Formula & Space group & Case & Method & Result \\
\hline
Ge2N4Sn & P2_1/m & biaxial ε∥ = -0.5%, (100) plane & r²SCAN & longest N–neighbour distance in the first coordination sphere 2.050 Å; lattice strain perpendicular to the (100) planes 0.478 % \\
AlGa2P3 & I-4m2 & under biaxial strain of +3% in the (001) plane, other dimensions fixed & GFN1-xTB (tight binding) & E_strain 17.99 meV/atom; avg. in-plane stress (+ = tension) 4.057 GPa \\
O5SnW & Cm & under biaxial strain of +1.5% in the (001) plane, other dimensions fixed & r²SCAN & computed lowest direct band-gap energy E_dir 2.619 eV \\
C3GeSn & R3m & - & GGA-PBEsol & formation energy 1.03 eV/atom \\